First-principles data

α-cristobalite SiO2(101) with 4.9 single silanols per nm², Mn atom (in CHMnO2; bonded to O, and to 3 O of the surface) of the adsorbed product of the step O-Mn(EtCp)* + HCOOH → O-Mn(O2CH)* + EtCpH (earlier: Mn(EtCp)2 binds at O-H and loses EtCp as EtCpH), coverage 0.61 per nm² | HSE06 ΔSCF on r²SCAN+rVV10 geometries (remark: not checked against measurements; the product may have lower forms; less sure, as electrons probably drifted into a level that the hole pulls down; about the mean of a spin-split line; less sure for a transition metal in a compound) | core-level Mn 2p3/2 binding-energy shift (relative to Mn bonded to 8 C in gaseous Mn(MeCp)(CO)3) 1.78 eV